- MoOCl₄* → MoOCl₃* + Cl* on O-precovered, Si-terminated Mo₃Si(110) (14.8 O/nm²), A = 1.35 nm²: rev-vdW-DF2 (remark: the layer has a lower arrangement that the search missed; the surface itself rearranges; the layer rearranges into a higher form than its reference, and a lower one may exist) breaking Mo-Cl bond distance at the TS 3.28 Å, imaginary frequency of the transition state (magnitude, rigid slab) 20 1/cm, net Bader charge of the adsorbate at the transition state -1.41 e, ZPE difference between transition state and initial state -0.01 eV
- reaction MoO₂Cl₂* → MoO₂Cl* + Cl* on Si-terminated tetragonal MoSi₂(112) precovered with 6.5 CH₃ per nm², A = 1.24 nm²: rev-vdW-DF2 (remark: the layer has a lower arrangement that the search missed; the surface itself rearranges; the layer rearranges into a higher form than its reference, and a lower one may exist; may include a further rebuilding of the surface) breaking Mo-Cl bond distance at the TS 3.20 Å, imaginary frequency of the transition state (magnitude, rigid slab) 45 1/cm, net Bader charge of the adsorbate at the transition state -3.10 e, ZPE difference between transition state and initial state -0.01 eV